Computed values

amorphous HfO2 with 6.7 OH/nm², reaction O-[C3H9Si]* + Ru(EtCp)2 → O-Ru(EtCp)* + [C3H9Si]EtCp (Ru(EtCp)2 = bis(ethylcyclopentadienyl)ruthenium) at a full inhibitor layer of (dimethylamino)trimethylsilane (bound by SiMe3(NMe2) + H* → SiC3H9* + C2H7N; 2.5 per nm²), 1.19 nm² cell, gas at 10 Pa by transition-state theory on ωB97M-V//r2SCAN+rVV10 (remark: not checked against measurements; from a constrained structure, not a true saddle; one patch of a glass that a learned potential made; the final products' energy is unknown; with estimated vibrations) => log10 of the net rate per site in s⁻¹, ignoring competing reactions (150 °C) -52.2, log10 of the net rate per site in s⁻¹, ignoring competing reactions (250 °C) -42.6, log10 of the net rate per site in s⁻¹, ignoring competing reactions (350 °C) -36.1
[RhCl(PF3)2]2/purge/SiH4/purge sequence for thermal RhSi ALD on MnP-structured RhSi(011) with Si termination (cell axes b < a < c), doses: 10 Pa for 2 s then 100 Pa for 10 s, with 5 s purges by a mean-field microkinetic model on RPBE//rev-vdW-DF2 (worse than guessing on published processes) (remark: this model missed its lab check; growth from the precursor alone may be false; some by-products' volatility is assumed; saturation is unsure, as dense layers rebuild the surface; a dose's limit may be the assumed depth at some temperatures) => lowest temperature of the ALD window (scanned from 50 to 400 °C) 275 °C, highest temperature of the ALD window (scanned from 50 to 400 °C) 400 °C
4H-SiC in P63mc, Bi on Si's site, 4H polytype, hexagonal (h) Si site, charge +1, no free-carrier scattering, averaged over directions by PBEsol (partly with r2SCAN force constants) + T-matrix and Boltzmann transport (remark: the same calculation in r2SCAN missed its lab check on dopants that give free carriers; the defect's scattering is probably a little low; from a small supercell, whose images affect the defect strongly) => threshold defect concentration (lowering the lattice thermal conductivity at 300 K by 10%) 8.4e+17 cm⁻³, threshold defect concentration (lowering the lattice thermal conductivity at 300 K by 50%) 2.7e+19 cm⁻³
non-crystalline InGaZnO4 formed by cooling at 3 kelvin per picosecond, nearest metal to an H on metal at interstitial H (charge -1) by r2SCAN (remark: such values missed their lab check; a learned potential made the glass; some sites include a lasting rearrangement of the glass; most sites probably have a lower form) => size of the quadrupole coupling C_Q of ⁷¹Ga (mean over 6 sites where that is Ga) 14.4 MHz, size of the quadrupole coupling C_Q of ⁷¹Ga (lowest of 6 sites where that is Ga) 7.1 MHz, size of the quadrupole coupling C_Q of ⁷¹Ga (highest of 6 sites where that is Ga) 26.9 MHz, scatter (1σ) of the size of the quadrupole coupling C_Q of ⁷¹Ga (over 6 sites where that is Ga) 7.8 MHz